First-principles data

Formula; Space group; Theory; Volume [Å³/atom]
cubic Ag1 Ca1 Pd1 Sr1; F-43m; r2SCAN; 25.4
Ba2Ge2Bi; Cmmm; r2SCAN+rVV10; 31.6
cubic Ca1 H6 Ir1 Rb1; F-43m; r2SCAN; 12.8
monoclinic C1 Mn2 Sc1 Si2 Y1; Cm; r2SCAN; 15.5
Rb2U2HfSe6; C2/m; r2SCAN+rVV10; 32.2
RbKTl2O2; Cm; r2SCAN; 24.7
Sr10Fe5WMo4O30; P-1; r2SCAN+U; 12.4
rhombohedral Am1 Ce6 O12; R-3; r2SCAN+U; 15.5
monoclinic Au1 In5 Se8; C2; r2SCAN+rVV10; 28.1
tetragonal Eu1 Pb6 Y1; P4/mmm; r2SCAN; 29.3
orthorhombic Ba1 Eu1 Si1; Pnma; r2SCAN; 34.1
rhombohedral O8 Pu1 Th3; R-3m; r2SCAN; 14.3
monoclinic CaH4I2O10·4H2O; C2/c; r2SCAN+rVV10; 9.1
Y3Mg3PtGe2; P-62m; r2SCAN; 21.6
rhombohedral Br8 In3 K3 Zn1; R-3m; r2SCAN+rVV10; 36.1
monoclinic Li1 O6 Pu2 Rb3; C2/m; r2SCAN; 17.1